Calculated properties

Crystal & Symmetry & System & Method & Remark & Work function [eV] \\
\hline
TiSnSSe3 & - & neutral Se vacancy (site 5 of 6) in a sheet, 36-atom cell & DFT-r2SCAN & doubtful & 5.61 \\
CuSn$_{4}$ (1 0 0) & P4/nbm & film thickness 6.3 Å & HSEsol+SOC & doubtful & 4.21 \\
PdV2S2Se4 & C2/m & sheet, 2 layers & rVV10 & - & 5.45 \\
Pt$_{3}$Ag$_{5}$ (1 1 0) & P4/mmm & film thickness 7.9 Å & BLYP & - & 4.21 \\
Ba$_{4}$IrCuZn$_{2}$ (11-20) & P-6m2 & film thickness 8.9 Å & HSEsol & - & 2.53 \\
Ta$_{5}$W$_{2}$ (0001) & R-3m & film thickness 6.5 Å & r2SCAN+rVV10 & - & 3.78 \\
WSnS$_{3}$Te (1 1 0) & Imm2 & film thickness 10.5 Å & r2SCAN+rVV10 & - & 5.21 \\
Ti$_{6}$CO$_{2}$ (0 0 1) & Pnnm & film thickness 17.8 Å & r2SCAN+D3(BJ)-ATM & - & 3.14 \\
Sr$_{4}$Sb$_{2}$N & - & (100) slab, roughly 10 angstroms thick, using the ordered phase's crystallographic axes & DFT-r2SCAN & - & 3.62 \\
(100)-oriented YMn2Ge2 surface & I4/mmm, No. 139 & film 3.9 angstroms in thickness & DFT-r2SCAN & doubtful & 4.11 \\
fluorite-type PtSn$_{2}$ (1 1 0) & - & film thickness 4.6 Å & HSE12s+SOC & doubtful & 4.52 \\
HfGe & - & (001) slab, roughly 10 Å in thickness, outermost Ge sites occupied by Pb & DFT-PBEsol & - & 4.03 \\
Pd6Ge2S & P-62m & (10-10) surface, 17.9 Å film & r2SCAN+SOC & - & 4.69 \\
AuCu$_{2}$ (0 0 1) & I4$_{1}$/amd & film thickness 23.0 Å & optB86b-vdW & - & 4.94 \\
Fe$_{2}$Ni$_{5}$ (1 1 0) & C2/c & film thickness 8.0 Å & r2SCAN+rVV10 & - & 4.60 \\
NiAl$_{4}$ (1 1 0) & I4/mmm & film thickness 3.9 Å & HISS & - & 4.55 \\
Ta$_{5}$Pd (1 1 0) & P4/mmm & film thickness 7.0 Å & r2SCAN+SOC & - & 4.61 \\
Ru$_{4}$Co & - & (0001) slab, ~11 Å thick ({111} of the parent cubic lattice), outermost Ru replaced by Ir & PBEsol+SOC & - & 5.35 \\
RuPt (1 1 0) & P4/mmm & film thickness 5.7 Å & vdW-DF3-opt1 & - & 5.41 \\
Mn$_{2}$Ga$_{3}$ (1 0 0) & P4/m & film thickness 9.0 Å & DFT-r2SCAN & - & 4.36 \\
BaScAs (1 0 1) & P4/nmm & film thickness 15.9 Å & DFT-HSE06 & - & 2.24 \\
ZrNbSe$_{4}$ & - & 2D sheet & vdW-DF3-opt2 & - & 5.25 \\
Zr$_{4}$CoPt (1 0 1) & P4/mcc & film thickness 6.2 Å & DFT-PBEsol & - & 3.75 \\
LaPtAuAl2 & - & (100) film, about 9 Å thick (on the ordered crystal's own axes), with Mg for the outermost Al & DFT-HSE06 & - & 3.61 \\